- HfO2(001) (monoclinic, aminated, 3.8 bridging NH2 + 3.8 bridging OH per nm²), Cl atom (bonded to Cl; accepting an H bond from N) of intact adsorbed Cl2, adsorbed at an areal density of 0.95/nm²: r2SCAN ΔSCF on r2SCAN+rVV10 geometries (remark: not checked against measurements; the surface is metastable, as it has a lower form; at best metastable, as a reacted form is lower; a bond of the surface opens) Cl 2p3/2 core-level shift with respect to Cl bound to another Cl in gaseous Cl2 -6.00 eV, initial-state term of ΔEB(Cl 2p3/2) relative to Cl bonded to Cl in gaseous Cl2 -3.40 eV, screening contribution to the Cl 2p3/2 binding energy shift vs. Cl bonded to Cl in gaseous Cl2 -2.60 eV